Computed values

| formula | system | method | remark | Hf 4f7/2 BE shift from the substrate signal [eV] |
|---|---|---|---|---|
| F-terminated monoclinic HfO<sub>2</sub>(001) (7.6 bridging F/nm²) | surface Hf atom (bonded to 4 O and 2 F, and to Cl of the adsorbate; 1.0 Å below the adsorbate-free surface's top heavy atom) beside intact adsorbed TiCl4, surface coverage 0.95 nm⁻² | HSE06 ΔSCF on r2SCAN+rVV10 geometries | its lab check passed, but had no case like this; one of several forms of this termination; the surface is metastable, as it has a lower form; less sure for a transition metal in a compound | 0.08 |